Compound  Space group  System  Method  Remark  Result
monoclinic ZrO2  P21/c  C on O's site next to Si on Zr's site, charge +3, spin 1/2, on the O site with 3 Zr at a mean 2.09 Å, about C1 symmetry, nucleus: Zr with 6 O at 2.02 to 2.26 Å and 1 C at 2.73 Å, 2.73 Å from the atom with the most spin  DD-PBE0 on HSE06 geometries  the isotropic part lacks core polarization  axial ⁹¹Zr hyperfine coupling b (A∥ = a + 2b) -5.53 MHz
amorphous In-Zn oxide (In:Zn = 1:3)  -  O atom (bonded to 4 Zn; 2.80 Å from the defect) at interstitial H (charge -1; as H on metal; nearest metals Zn at 1.7 Å, Zn at 1.8 Å, Zn at 2.4 Å, Zn at 3.0 Å and Zn at 3.3 Å)  HSE06 on r2SCAN geometries  such values missed their lab check; a learned potential made the glass; it may ionize in a larger cell; usually not the lowest form at this charge  quadrupole coupling C_Q of ¹⁷O -2.90 MHz
wurtzite gallium nitride  -  B substituting for Ga adjacent to Sn substituting for Ga, charge +1, C1 symmetry, local vibrational mode: the highest of 7  DFT (r2SCAN)  may lie within the host's longitudinal optical band  harmonic wavenumber 777 cm-1; harmonic wavenumber (¹⁰B in place of ¹¹B at the defect's B) 796 cm-1
Ru(chd)* + O* → Ru* + cyclo[CH(O)CH2CH2CHCHCH]* on Ru(10-11)  -  chd: 1,3-cyclohexadiene  harmonic transition-state theory on rev-vdW-DF2  this method missed its lab check on barriers; an adsorbate's ring lies on the surface, and has nearly left its metal; the saddle is only one stage's, and another may be higher; DFT didn't follow the whole path  log10 of the forward rate constant in s⁻¹ (200 °C, per site at unit coverages) -8.5; log10 of the forward rate constant in s⁻¹ (300 °C, per site at unit coverages) -4.9; log10 of the forward rate constant in s⁻¹ (400 °C, per site at unit coverages) -2.4
amorphous In-Ga-Zn-O (In:Ga:Zn = 4:1:1)  -  In atom (bonded to 6 O; 3.90 Å from the defect) at an O vacancy holding one H (charge -1; as H on metal; the missing O was bonded to 1 In and 2 Ga; nearest metals Ga at 1.6 Å, In at 1.7 Å, Ga at 2.1 Å, In at 3.5 Å and In at 3.6 Å)  HSE06 on r2SCAN geometries  such values missed their lab check, which had only other elements; a learned potential made the glass; it may ionize in a larger cell; metals trap two of the electrons, and in HSE06 such forms are almost never as stable as charge +1  quadrupole coupling C_Q of ¹¹⁵In -225 MHz
amorphous In-Ga oxide (In:Ga = 1:2)  -  O atom (bonded to 4 Ga at 1.83 to 2.10 Å), defect-free, quenched sample 8  r2SCAN with semicore states  such values missed their lab check; a learned potential made the glass  quadrupole coupling C_Q of ¹⁷O -2.84 MHz
diffusion of the pair of substitutional P and a vacancy on Al sites along the (112)[1-10] symmetric tilt grain boundary in θ-CuAl2  -  -  DFT-PBEsol  not checked against measurements; a lower path may exist  migration barrier (along [11-1]) 1.13 eV
a bilayer of GaSe-type GaInSe2 (Se-In-Ga-Se from the bottom) on ZrSe2 in AbC AccA stacking  -  sites lettered from the bottom, anions in capitals, strained to a common lattice  HSE06 on r2SCAN+rVV10 geometries  not checked against measurements  computed band gap 1.32 eV
aqueous conversion of [Ni(C10H13N2O8)]⁻ (distorted octahedral, triplet, ligand bound by 2 amine N and 4 carboxyl O, protonated at carboxyl O) to [Ni(C10H13N2O8)(H2O)]⁻ (octahedral, triplet, ligand bound by 2 amine N and 3 carboxyl O, protonated at carboxyl O)  -  balanced by liquid water; ligand, in any protonation state: ethylenediaminetetraacetate  ωB97M-V/SMD//B3LYP-D4 with no outer waters  not checked against measurements  standard Gibbs energy change at 25 °C 4.7 kJ/mol
tetragonal Ti2CN  I41/amd  La substituting for Ti, an ordered alloy  optB86b-vdW on r2SCAN geometries  not checked against measurements  solution energy (against bulk La and bulk Ti) 6.01 eV
2-atom Ru cluster on the clean buckled-dimer Si(100)-p(2×2) surface  -  lowest form found, including any reaction with the surface  DFT-PBEsol  the same calculation in r2SCAN+rVV10 missed its lab check; an atom lies within the surface; the lowest form lies wholly beneath the top layer; it reacts with the surface, and a lower structure may well be missing  binding energy per atom against isolated adatoms (positive if bound) -0.80 eV; energy per atom relative to the bulk metal -0.25 eV; binding energy per atom against free atoms (positive if bound) 8.02 eV
HfO2(001) (monoclinic, clean surface)  -  surface Hf atom (bonded to 4 O, and to 2 Cl of the adsorbate; 0.8 Å below the adsorbate-free surface's top heavy atom) beside intact adsorbed BCl3, coverage 0.95 per nm²  HSE06 ΔSCF on r2SCAN+rVV10 geometries  its lab check passed, but had no case like this; the surface is metastable, as it has a lower form; its calibration, in a metal, may not carry over; at best metastable, as a reacted form is lower; a bond of the surface opens; less sure for a transition metal in a compound  core-level Hf 4f7/2 binding energy (from the vacuum level of the adsorbate-free surface, calibrated to one measured line) 22.43 eV
(2×1) O/W(110) surface (1/2 ML O in 3-fold hollows) with an additional 10.6 adsorbed F per nm²  -  removal of one surface atom as WOF4(g), 1.13 nm² cell  r2SCAN+rVV10  not checked against measurements; a rebuilt layer, which a real surface needn't reach; an upper bound  removal energy (at the easiest site found, with any ligands taken from the surface) 0.93 eV
Zn in place of one Ti atom 0.4 Å below the Si/Ti-terminated TiSi(210) surface  -  axes b < c < a  BEEF-vdW on rescaled rev-vdW-DF2 geometries  the same calculation in rev-vdW-DF2 missed its lab check on pure metals  substitution energy (Zn taken from solid Zn, Ti returned to solid Ti) 1.38 eV; segregation energy (from the like site 5.1 Å deep, negative if this site is favored) -1.78 eV
amorphous ternary oxide containing indium and zinc in a mole ratio of 1 to 2  -  O atom (bonded to 1 In and 3 Zn; 3.06 Å from the defect) at an O vacancy holding one H (charge -1; as H on metal; the missing O was bonded to 4 Zn; nearest metals Zn at 1.7 Å, Zn at 1.8 Å, Zn at 2.3 Å, Zn at 3.2 Å and Zn at 3.4 Å)  DFT (r2SCAN)  such values missed their lab check; a learned potential made the glass; it may ionize in a larger cell; metals trap two of the electrons, and in HSE06 such forms are almost never as stable as charge +1; includes a lasting rearrangement of the glass  quadrupole coupling C_Q of ¹⁷O 2.43 MHz; field-gradient asymmetry η 0.68
NiSi  Pnma  As-F pair (As on Si's site and F off-centre on a vacant Si site), MnP type structure, 96-site supercell  RPBE on rescaled r2SCAN geometries  not checked against measurements; may include binding to the vacancy beside F; the interaction reaches far, so further shells and periodic images may matter  binding energy (of the most stable configuration found, positive if they attract) 0.296 eV